Computed values

Formula & Space group & Case & Functional & Remark & Calculated band-gap energy [eV] \\
\hline
VSnS2Se2 & P-3m1 & - & HSE06 hybrid DFT & doubtful & 0.37 \\
CaSnTe$_2$ & P4/mmm, no. 123 & -3% biaxial strain in the (001) plane & DFT (PBEsol) & - & 0.00 \\